Calculated properties

We ran DFT (r2SCAN) on Mo3 S8 Te6 W4 [R3, No. 146] and found that its electronic permittivity by r2SCAN is 12.44.
We ran DFT (r2SCAN) on Ge2 O6 Pb1 [P-31m, No. 162] and found that its electronic permittivity by r2SCAN is 5.44.